First-principles data

PBEsol ΔSCF on r2SCAN geometries gives substitutional scandium on the hafnium site neighboring an oxygen vacancy (Sc_Hf–V_O) in ordered Hf0.5Zr0.5O2 (space group No. 7) (polar orthorhombic phase, Hf and Zr in alternate (001) planes, charge +1, on the O site with 2 Hf at 2.04 to 2.13 Å and 1 Zr at 2.17 Å, atom: O with 1 Hf at 2.05 Å, 1 Sc at 2.13 Å and 1 Zr at 2.18 Å, 2.1 Å from the defect) (remark: such values missed their lab check) an O 1s binding energy shift with respect to the corresponding site in the pristine bulk of 0.10 eV and an O 1s BE shift referenced to the mean over O sites in the pristine host of -0.12 eV.

DFT-r2SCAN predicts that Ni impurity at the Σ5 (310)[001] symmetric tilt grain boundary in face-centered cubic Al (Al substitutional site, 1.3 Å off the boundary plane, 1 solute/1.01 nm²) (remark: this method missed its lab check; may depend on the cell's size) has a solute binding energy relative to a substitutional site in bulk Al, negative if bound of -0.39 eV.

r2SCAN molecular dynamics predicts that the recoil ejection of MoO from the surface of one-layer MoS2 with 0.7 S atoms per nm² replaced by O (Mo at z_top − 1.63 Å (z_top = highest atom), MoO kicked as one unit along the outward normal with its shared ligands, bonded to the surface via 5 Mo-S and 2 O-Mo, A = 1.40 nm², T = 0 K, 19.47 eV recoil, single trajectory) has a local moment μ(MoO) (within atomic spheres, t = 98.91 fs) of 1.59 μB, a local moment μ(MoO) (within atomic spheres, t = 118.22 fs) of 1.72 μB, a local moment μ(MoO) (within atomic spheres, t = 140.23 fs) of 2.37 μB, a local moment μ(MoO) (within atomic spheres, t = 166.65 fs) of 2.66 μB, a local moment μ(MoO) (within atomic spheres, t = 199.31 fs) of 2.88 μB and a local moment μ(MoO) (within atomic spheres, t = 238.52 fs) of 2.88 μB.

r2SCAN+rVV10 predicts that Pd on As's site in alpha-As2Te3 (space group C2/m) (on the 4i site with 6 Te neighbours at a mean 2.87 Å) has a nearest-neighbour Pd–Te distance, charge state +1 of 2.64 Å, an off-center distance of the Pd dopant, charge state +1 of 0.15 Å, a nearest-neighbour Pd–Te distance, charge state 0 of 2.63 Å and an off-center distance of the Pd dopant, charge state 0 of 0.13 Å.